Computed values

We ran PBE on AgScS2 (R3m) and found that its calculated VBM–CBM gap is 1.23 eV.
When tetragonal CuS$_2$Sn (No. 99) is calculated with rSCAN, the calculated VBM–CBM gap is 0.00 eV.
When orthorhombic Al$_2$AsP (No. 31) is calculated with PBE, the calculated VBM–CBM gap is 1.41 eV.
When rhombohedral CoRh (11$\bar{2}$0) (No. 166) (slab thickness = 6.5 Å) is calculated with r2SCAN, the calculated VBM–CBM gap is 0.00 eV.
When trigonal AuCuSn$_2$ (11$\bar{2}$0) (No. 164) (slab thickness = 4.3 Å) is calculated with LDA, the calculated VBM–CBM gap is 0.00 eV.
When tetragonal HfO$_4$V (110) (No. 109) (slab thickness = 9.5 Å) is calculated with PBE, the calculated VBM–CBM gap is 0.00 eV.
When tetragonal HfO$_6$Sr$_2$Zr (No. 87) is calculated with PBEsol, the calculated VBM–CBM gap is 3.89 eV.
When monoclinic NbS$_5$Se$_3$W$_3$ (No. 6) is calculated with rev-vdW-DF2, the calculated VBM–CBM gap is 0.00 eV.